Computed values

Ta6IrPd (space group I4/mmm) | HSE | calculated band gap 0.00 eV